{"formula": "NO on N/Ti-terminated TiN(100)", "xc": "r2SCAN+rVV10//rev-vdW-DF2", "remark": "the same calculation in rev-vdW-DF2 missed its lab check on binding energies", "harmonic free energy of adsorption at 10 Pa (200 °C) [eV]": -0.83, "harmonic free energy of adsorption at 10 Pa (300 °C) [eV]": -0.57, "harmonic free energy of adsorption at 10 Pa (400 °C) [eV]": -0.32}
{"formula": "CH3Cl adsorbed on the Mo (110) facet", "xc": "rev-vdW-DF2", "remark": "this method missed its lab check on binding energies", "harmonic free energy of adsorption at 10 Pa (200 °C) [eV]": 0.41, "harmonic free energy of adsorption at 10 Pa (300 °C) [eV]": 0.63, "harmonic free energy of adsorption at 10 Pa (400 °C) [eV]": 0.85}
{"formula": "CH3NH2 adsorbed on the Cu (111) facet", "xc": "rev-vdW-DF2", "remark": "this method missed its lab check on binding energies", "harmonic free energy of adsorption at 10 Pa (200 °C) [eV]": 0.39, "harmonic free energy of adsorption at 10 Pa (300 °C) [eV]": 0.63, "harmonic free energy of adsorption at 10 Pa (400 °C) [eV]": 0.86}
{"formula": "Co(CH2CHCH2)(CO)3 on Al/Co-terminated CoAl(110)", "xc": "rev-vdW-DF2", "remark": "this method missed its lab check on binding energies", "harmonic free energy of adsorption at 10 Pa (200 °C) [eV]": 0.70, "harmonic free energy of adsorption at 10 Pa (300 °C) [eV]": 0.98, "harmonic free energy of adsorption at 10 Pa (400 °C) [eV]": 1.27}
{"formula": "SiH2F2/PtSi(011), Si-terminated, axes b < a < c", "xc": "rev-vdW-DF2", "remark": "this method missed its lab check on binding energies", "harmonic free energy of adsorption at 10 Pa (200 °C) [eV]": 0.85, "harmonic free energy of adsorption at 10 Pa (300 °C) [eV]": 1.06, "harmonic free energy of adsorption at 10 Pa (400 °C) [eV]": 1.27}
{"formula": "CH3F adsorbed on the Ir (111) facet", "xc": "rev-vdW-DF2", "remark": "this method missed its lab check on binding energies", "harmonic free energy of adsorption at 10 Pa (200 °C) [eV]": 0.77, "harmonic free energy of adsorption at 10 Pa (300 °C) [eV]": 0.96, "harmonic free energy of adsorption at 10 Pa (400 °C) [eV]": 1.15}
{"formula": "SiH3CH2CHCH2 adsorbed on the Si-terminated NiSi2(111) surface", "xc": "r2SCAN+rVV10//rev-vdW-DF2", "remark": "the same calculation in rev-vdW-DF2 missed its lab check on binding energies", "harmonic free energy of adsorption at 10 Pa (200 °C) [eV]": 0.18, "harmonic free energy of adsorption at 10 Pa (300 °C) [eV]": 0.46, "harmonic free energy of adsorption at 10 Pa (400 °C) [eV]": 0.75}
{"formula": "AlCpCl2 adsorbed on Al-terminated Al3Ti(110)", "xc": "r2SCAN+rVV10//rev-vdW-DF2", "remark": "the same calculation in rev-vdW-DF2 missed its lab check on binding energies", "harmonic free energy of adsorption at 10 Pa (200 °C) [eV]": -0.78, "harmonic free energy of adsorption at 10 Pa (300 °C) [eV]": -0.50, "harmonic free energy of adsorption at 10 Pa (400 °C) [eV]": -0.23}
{"formula": "CO2 adsorbed on the Co (0001) facet", "xc": "optB88-vdW//rev-vdW-DF2", "remark": "the same calculation in rev-vdW-DF2 missed its lab check on binding energies", "harmonic free energy of adsorption at 10 Pa (200 °C) [eV]": 0.73, "harmonic free energy of adsorption at 10 Pa (300 °C) [eV]": 0.92, "harmonic free energy of adsorption at 10 Pa (400 °C) [eV]": 1.10}
{"formula": "HCN on Al/Ir-terminated IrAl(110)", "xc": "r2SCAN+rVV10//rev-vdW-DF2", "remark": "the same calculation in rev-vdW-DF2 missed its lab check on binding energies", "harmonic free energy of adsorption at 10 Pa (200 °C) [eV]": -0.31, "harmonic free energy of adsorption at 10 Pa (300 °C) [eV]": -0.06, "harmonic free energy of adsorption at 10 Pa (400 °C) [eV]": 0.19}
{"formula": "HCHO adsorbed on the W (110) facet", "xc": "RPBE//rev-vdW-DF2", "remark": "the same calculation in rev-vdW-DF2 missed its lab check on binding energies", "harmonic free energy of adsorption at 10 Pa (200 °C) [eV]": -0.39, "harmonic free energy of adsorption at 10 Pa (300 °C) [eV]": -0.13, "harmonic free energy of adsorption at 10 Pa (400 °C) [eV]": 0.13}
{"formula": "cyclo-[CH2CH2CH2CH2CH2] on Si-terminated Mo3Si(110)", "xc": "r2SCAN+rVV10//rev-vdW-DF2", "remark": "the same calculation in rev-vdW-DF2 missed its lab check on binding energies", "harmonic free energy of adsorption at 10 Pa (200 °C) [eV]": 0.65, "harmonic free energy of adsorption at 10 Pa (300 °C) [eV]": 0.88, "harmonic free energy of adsorption at 10 Pa (400 °C) [eV]": 1.11}
{"formula": "CH3NC(CH3)NCH2 adsorbed on the Ru (10-15) facet", "xc": "RPBE//rev-vdW-DF2", "remark": "the same calculation in rev-vdW-DF2 missed its lab check on binding energies", "harmonic free energy of adsorption at 10 Pa (200 °C) [eV]": -0.87, "harmonic free energy of adsorption at 10 Pa (300 °C) [eV]": -0.57, "harmonic free energy of adsorption at 10 Pa (400 °C) [eV]": -0.28}
{"formula": "Al(C2H5)2(EtCp) adsorbed on Al/Ni-terminated NiAl(110)", "xc": "optB88-vdW//rev-vdW-DF2", "remark": "the same calculation in rev-vdW-DF2 missed its lab check on binding energies; a bond is so stretched that an adsorbate may be little more than its pieces; some starts fell apart, so it may be short-lived", "harmonic free energy of adsorption at 10 Pa (200 °C) [eV]": 0.13, "harmonic free energy of adsorption at 10 Pa (300 °C) [eV]": 0.44, "harmonic free energy of adsorption at 10 Pa (400 °C) [eV]": 0.74}
{"formula": "SiCl3OH surface species on an MoSi2(112) slab (tetragonal, Si-terminated)", "xc": "optB88-vdW//rev-vdW-DF2", "remark": "the same calculation in rev-vdW-DF2 missed its lab check on binding energies", "harmonic free energy of adsorption at 10 Pa (200 °C) [eV]": 0.64, "harmonic free energy of adsorption at 10 Pa (300 °C) [eV]": 0.90, "harmonic free energy of adsorption at 10 Pa (400 °C) [eV]": 1.15}
{"formula": "CH3CH(CH3)NHCCH adsorbed on Co/Si-terminated CoSi(100)", "xc": "rev-vdW-DF2", "remark": "this method missed its lab check on binding energies", "harmonic free energy of adsorption at 10 Pa (200 °C) [eV]": -1.38, "harmonic free energy of adsorption at 10 Pa (300 °C) [eV]": -1.08, "harmonic free energy of adsorption at 10 Pa (400 °C) [eV]": -0.78}
{"formula": "SiClI3 adsorbed on Si-terminated C54-TiSi2(111)", "xc": "rev-vdW-DF2", "remark": "this method missed its lab check on binding energies", "harmonic free energy of adsorption at 10 Pa (200 °C) [eV]": 0.62, "harmonic free energy of adsorption at 10 Pa (300 °C) [eV]": 0.89, "harmonic free energy of adsorption at 10 Pa (400 °C) [eV]": 1.15}
{"formula": "H2 adsorbed on Si-terminated ZrSi2(021) (axes c < a < b)", "xc": "r2SCAN+rVV10//rev-vdW-DF2", "remark": "the same calculation in rev-vdW-DF2 missed its lab check on binding energies", "harmonic free energy of adsorption at 10 Pa (200 °C) [eV]": 0.84, "harmonic free energy of adsorption at 10 Pa (300 °C) [eV]": 1.03, "harmonic free energy of adsorption at 10 Pa (400 °C) [eV]": 1.23}
{"formula": "Al(C2H5)2Cl adsorbed on the Al-terminated RuAl(100) surface", "xc": "optB88-vdW//rev-vdW-DF2", "remark": "the same calculation in rev-vdW-DF2 missed its lab check on binding energies", "harmonic free energy of adsorption at 10 Pa (200 °C) [eV]": -0.52, "harmonic free energy of adsorption at 10 Pa (300 °C) [eV]": -0.22, "harmonic free energy of adsorption at 10 Pa (400 °C) [eV]": 0.08}
{"formula": "NH3 adsorbed on the Si-terminated TaSi2(10-12) surface", "xc": "optB88-vdW//rev-vdW-DF2", "remark": "the same calculation in rev-vdW-DF2 missed its lab check on binding energies", "harmonic free energy of adsorption at 10 Pa (200 °C) [eV]": 0.33, "harmonic free energy of adsorption at 10 Pa (300 °C) [eV]": 0.56, "harmonic free energy of adsorption at 10 Pa (400 °C) [eV]": 0.79}
{"formula": "Al(CH3)Cl2 adsorbed on the Rh (211) facet", "xc": "r2SCAN+rVV10//rev-vdW-DF2", "remark": "the same calculation in rev-vdW-DF2 missed its lab check on binding energies; some starts fell apart, so it may be short-lived; the slab's lower magnetic state isn't used", "harmonic free energy of adsorption at 10 Pa (200 °C) [eV]": -1.95, "harmonic free energy of adsorption at 10 Pa (300 °C) [eV]": -1.68, "harmonic free energy of adsorption at 10 Pa (400 °C) [eV]": -1.41}
{"formula": "Al(N(CH3)2)Cl2 adsorbed on Al/Sc-terminated Al3Sc(111)", "xc": "optB88-vdW//rev-vdW-DF2", "remark": "the same calculation in rev-vdW-DF2 missed its lab check on binding energies", "harmonic free energy of adsorption at 10 Pa (200 °C) [eV]": -0.69, "harmonic free energy of adsorption at 10 Pa (300 °C) [eV]": -0.41, "harmonic free energy of adsorption at 10 Pa (400 °C) [eV]": -0.13}
{"formula": "SiH3N(C(CH3)(NCH(CH3)2))(CH(CH3)2) adsorbed on the (111) surface of NiSi terminated by both Ni and Si", "xc": "optB88-vdW//rev-vdW-DF2", "remark": "the same calculation in rev-vdW-DF2 missed its lab check on binding energies", "harmonic free energy of adsorption at 10 Pa (200 °C) [eV]": 0.07, "harmonic free energy of adsorption at 10 Pa (300 °C) [eV]": 0.39, "harmonic free energy of adsorption at 10 Pa (400 °C) [eV]": 0.70}
{"formula": "SiH4/RuSi(110) (CsCl-type, Ru/Si-terminated)", "xc": "optB88-vdW//rev-vdW-DF2", "remark": "the same calculation in rev-vdW-DF2 missed its lab check on binding energies; some starts fell apart, so it may be short-lived", "harmonic free energy of adsorption at 10 Pa (200 °C) [eV]": -0.23, "harmonic free energy of adsorption at 10 Pa (300 °C) [eV]": 0.01, "harmonic free energy of adsorption at 10 Pa (400 °C) [eV]": 0.24}